{"compound": "amorphous InGaZnO4 of low density (5.53 g/cm³)", "system": "H atom (of a hydroxyl; nearest O at 0.993 and 1.74 Å; its O has Zn at 2.09 Å (which has 4 O), Ga at 2.11 Å (5 O), In at 2.15 Å (5 O)) at interstitial H (charge +1; as a hydroxyl; nearest metals Zn at 2.5 Å, In at 2.6 Å, Zn at 2.6 Å, Ga at 2.7 Å and Zn at 2.9 Å)", "method": "LAK on r²SCAN geometries", "remark": "such values missed their lab check, which had only other elements; a learned potential made the glass; the structure isn't a minimum in HSE06; includes a lasting rearrangement of the glass", "electric quadrupole coupling constant C_Q of the ²H nucleus [MHz]": 0.214, "asymmetry parameter of the nuclear quadrupole interaction": 0.07}